Calculated properties

We ran r2SCAN+rVV10 on the etch step (*Ge)(*GeH)2GeI + I(g) → (*GeH)2GeI2 + *Ge• (I• breaking the Ge-Ge back bond) on Ge(110), with one H on each top Ge atom (1.36 nm² cell) and found that its germanium-iodine distance in the transition-state geometry, for the bond that forms is 3.02 angstrom, its Ge–Ge distance at the saddle point, bond broken by the reaction is 2.75 angstrom and its lower bound on the magnitude of the transition-state imaginary frequency is 76 cm⁻¹.